Computed values

Formula, Space group, System, lab value, Theory, Remark, E_surf [J/m2]
hexagonal Ag3Ba6KTe14, P6_3/mcm, (11-22) face, -, r²SCAN+rVV10, -, 0.5
TaCuSi, I4/mmm, (110) surface, -, DFT-r2SCAN, -, 2.0
RuAsSe, P21, (001) surface, -, r²SCAN+rVV10, may be polar, 1.4
CuB3SeS3, C2/m, (101) surface, -, DFT-r2SCAN, -, 0.5
RbBiMo2O8, P21/c, "(010) surface, another cut", -, DFT-r2SCAN, -, 0.3
orthorhombic AlMgLiO3, Imm2, (010) face, -, DFT-r2SCAN, -, 1.0
tetragonal InBiSe2, P4/mmm, (201) face, -, r²SCAN+rVV10, -, 0.3
orthorhombic CdCu2BS3Br, Pmn2_1, (120) face, -, DFT-r2SCAN, -, 0.3
rock-salt GaAs, Fm-3m, (311) surface, "GaAs (F-43m): surface energy = 0.76 J/m² ((110) face, fracture surface energy)", DFT-r2SCAN, -, 0.2
tetragonal In3Li2Ge3, I-4m2, (103) face, -, DFT-PBEsol, -, 0.6
trigonal MoAs2Te2, P3m1, (0001) face, -, r²SCAN+rVV10, -, 0.1
Nb2MoSe, P4mm, (001) surface, -, DFT-r2SCAN, -, 0.1
cubic CdBi2Se4, Fd-3m, (211) face, -, DFT-r2SCAN, -, 0.3
tetragonal Re2NbTa2, I4/mmm, (105) face, -, DFT-r2SCAN, -, 3.1
CuPN2, I-42d, (112) surface, -, DFT-r2SCAN, may be polar, 1.6
Mg4P6N12Te, P63mc, (10-11) surface, -, DFT-r2SCAN, may be polar, 1.5
Tl2MgNiAl14F48, R3m, (11-20) surface, -, DFT-r2SCAN, -, 0.9
orthorhombic MoWO2S2, Pmc2_1, (001) face, -, r²SCAN+rVV10, may be polar, 0.3
CaCO3, Cc, (31-3) surface, "CaCO3 (R-3c): surface energy = 0.23 J/m² (single crystal, 298 K)", DFT-r2SCAN, -, 0.8
InAs2Se6, C2/c, (021) surface, -, r²SCAN+rVV10, -, 0.2
orthorhombic V3SiC, Cmcm, (150) face, -, DFT-r2SCAN, -, 2.4
Y2B5, P21/c, (111) surface, -, DFT-r2SCAN, -, 1.6
orthorhombic CsGe2Cl5, Pmn2_1, (301) face, -, r²SCAN+rVV10, -, 0.2
hexagonal MoTaAs2, P-6m2, (20-21) face, -, DFT-r2SCAN, -, 1.9
Hf3Zr3Cu2Au, I4mm, (110) surface, -, DFT-r2SCAN, -, 1.9
rhombohedral LaCa4N3, R-3m, (0001) face, -, r²SCAN+rVV10, -, 0.6
NbO2, P21/c, (011) surface, -, r²SCAN+rVV10, -, 1.4
tetragonal NH4ZnF3, P-4m2, (110) face, -, r²SCAN+rVV10, -, 0.6
Ba2SrPd2, R-3, (11-20) surface, -, DFT-r2SCAN, -, 0.5
monoclinic TaSbO5, Cc, (100) face, -, DFT-r2SCAN, may be polar, 1.2
Rb2KAg9Au6, Pnma, (110) surface, -, DFT-r2SCAN, -, 0.7
AgScSe2, I41/amd, (211) surface, -, DFT-r2SCAN, perhaps lowered by a distortion, 0.4